DFT results

Q: What does PBEsol give for the neutral La vacancy in magnesium lanthanum palladium arsenide MgLa₂Pd₃As₄ [P4̄m2] (40-atom simulation cell)?
A: The density of states N(E) averaged over approximately EF ± 0.4 eV is 0.365 states/eV per atom.

Q: What does vdW-DF give for Si substituting for Cu in T′-La2CuO4 [I4/mmm] (1 in 5)?
A: The density of states N(E) averaged over approximately EF ± 0.4 eV is 0.173 states/eV per atom.

Q: What does r²SCAN+D3(BJ) give for NbV₂Ga₂ intermetallic [C2/m]?
A: The density of states N(E) averaged over approximately EF ± 0.4 eV is 0.590 states/eV per atom.

Q: What does WC give for substitutional Cd on the Co site in cobalt zirconium silicide Co₂ZrSi₂ [I4/mmm] (25% Cd substitution)?
A: The density of states N(E) averaged over approximately EF ± 0.4 eV is 0.616 states/eV per atom.

Task: estimate the PBEsol result for the neutral Pd vacancy (site 4 of 5) in ScPd₁₄Zn intermetallic [P4/mmm] (32-atom simulation cell).
Answer: density of states N(E) averaged over approximately EF ± 0.4 eV 1.089 states/eV per atom

Task: estimate the HSE06 result for the neutral Ir vacancy in strontium magnesium iridium silicide SrMg₂Ir₄Si₄ [I4̄2m] (33-atom simulation cell).
Answer: density of states N(E) averaged over approximately EF ± 0.4 eV 0.276 states/eV per atom

Task: estimate the PBEsol result for substitutional Sr on the Ca site in calcium yttrium copper germanide Ca₂YCu₄Ge₄ [C2/m] (sublattice concentration 1/6).
Answer: density of states N(E) averaged over approximately EF ± 0.4 eV 0.420 states/eV per atom

Q: What does r2SCAN give for substitutional Sn on the Ge site (6-fold site) in zirconium rhodium germanide ZrRh₆Ge₄ [P6̄m2] (8.33% Sn substitution)?
A: The density of states N(E) averaged over approximately EF ± 0.4 eV is 0.453 states/eV per atom.

Task: estimate the r2SCAN result for substitutional W on the Nb site in TaNbMo₆ intermetallic [P4/mmm] (sublattice concentration 1/4).
Answer: density of states N(E) averaged over approximately EF ± 0.4 eV 0.467 states/eV per atom

Q: What does LDA give for CoNi₇Si₂Ge₂ [Pm]?
A: The density of states N(E) averaged over approximately EF ± 0.4 eV is 0.461 states/eV per atom.

Task: estimate the BEEF-vdW result for substitutional B on the S site (site 3 of 3) in Sc₆GeS₅ [C2/m] (sublattice concentration 1/20).
Answer: density of states N(E) averaged over approximately EF ± 0.4 eV 0.426 states/eV per atom

Q: What does HSE06 give for TiCoNiCu intermetallic [Pmmm]?
A: The density of states N(E) averaged over approximately EF ± 0.4 eV is 0.218 states/eV per atom.

Q: What does r²SCAN+SOC give for the neutral Au vacancy in Ti₂MoAu intermetallic [Fm3̄m] (32-atom simulation cell)?
A: The density of states N(E) averaged over approximately EF ± 0.4 eV is 0.736 states/eV per atom.

Q: What does PBEsol give for SrPd4In [F-43m]?
A: The density of states N(E) averaged over approximately EF ± 0.4 eV is 0.446 states/eV per atom, the Hill shear modulus is 37.17 GPa, the Young's modulus E in the Hill approximation is 100.8 GPa, the elastic constant C11 is 159.5 GPa, the elastic constant C12 is 95.45 GPa and the elastic constant C44 is 41.04 GPa.

Task: estimate the HSE06 result for substitutional Ti on the Zr site in ZrNbRu₂ intermetallic [P4/mmm] (sublattice concentration 1/8).
Answer: density of states N(E) averaged over approximately EF ± 0.4 eV 0.602 states/eV per atom

Q: What does LDA (VWN) give for TaW2Mo3 [P4/mmm]?
A: The density of states N(E) averaged over approximately EF ± 0.4 eV is 0.512 states/eV per atom.